Calculated properties

r²SCAN+rVV10 gives amorphous Ge0.09As0.15Te0.56S0.2 (remark: a learned potential made the glass) a harmonic heat capacity (100 K) of 0.190 J/(g K), a harmonic heat capacity (150 K) of 0.219 J/(g K), a harmonic heat capacity (200 K) of 0.234 J/(g K), a harmonic heat capacity (250 K) of 0.242 J/(g K), a harmonic heat capacity (300 K) of 0.247 J/(g K) and a harmonic heat capacity (400 K) of 0.253 J/(g K).
r²SCAN+rVV10 predicts that amorphous Ti50Nb32La18 oxide (remark: a learned potential made the glass) has a harmonic heat capacity (100 K) of 0.206 J/(g K), a harmonic heat capacity (150 K) of 0.315 J/(g K), a harmonic heat capacity (200 K) of 0.399 J/(g K), a harmonic heat capacity (250 K) of 0.463 J/(g K), a harmonic heat capacity (300 K) of 0.509 J/(g K) and a harmonic heat capacity (400 K) of 0.570 J/(g K).
r²SCAN+rVV10 gives amorphous Ge44Sb17Se39 (remark: a learned potential made the glass) a harmonic heat capacity (100 K) of 0.210 J/(g K), a harmonic heat capacity (150 K) of 0.250 J/(g K), a harmonic heat capacity (200 K) of 0.269 J/(g K), a harmonic heat capacity (250 K) of 0.279 J/(g K), a harmonic heat capacity (300 K) of 0.285 J/(g K) and a harmonic heat capacity (400 K) of 0.291 J/(g K).
r2SCAN predicts that Zr0.77Ni0.09Ta0.06P0.08 glass (remark: a learned potential made the glass) has a harmonic heat capacity (100 K) of 0.195 J/(g K), a harmonic heat capacity (150 K) of 0.235 J/(g K), a harmonic heat capacity (200 K) of 0.253 J/(g K), a harmonic heat capacity (250 K) of 0.262 J/(g K), a harmonic heat capacity (300 K) of 0.267 J/(g K) and a harmonic heat capacity (400 K) of 0.273 J/(g K).
r2SCAN gives amorphous Co82Nb18 (remark: a learned potential made the glass) a harmonic heat capacity (100 K) of 0.219 J/(g K), a harmonic heat capacity (150 K) of 0.291 J/(g K), a harmonic heat capacity (200 K) of 0.326 J/(g K), a harmonic heat capacity (250 K) of 0.345 J/(g K), a harmonic heat capacity (300 K) of 0.356 J/(g K) and a harmonic heat capacity (400 K) of 0.367 J/(g K).
r²SCAN+rVV10 predicts that amorphous Zr0.7La0.3O1.85 (remark: a learned potential made the glass) has a harmonic heat capacity (500 K) of 0.478 J/(g K) and a harmonic heat capacity (600 K) of 0.492 J/(g K).
r²SCAN+rVV10 predicts that amorphous Al0.71Nb0.29O1.79 (remark: a learned potential made the glass) has a harmonic heat capacity (500 K) of 0.788 J/(g K) and a harmonic heat capacity (600 K) of 0.826 J/(g K).
r²SCAN+rVV10 predicts that amorphous silicon aluminum oxynitride (Al/(Si+Al) = 0.34, N/(N+O) = 0.65) (remark: a learned potential made the glass) has a harmonic heat capacity (100 K) of 0.186 J/(g K), a harmonic heat capacity (150 K) of 0.345 J/(g K), a harmonic heat capacity (200 K) of 0.490 J/(g K), a harmonic heat capacity (250 K) of 0.615 J/(g K), a harmonic heat capacity (300 K) of 0.720 J/(g K) and a harmonic heat capacity (400 K) of 0.874 J/(g K).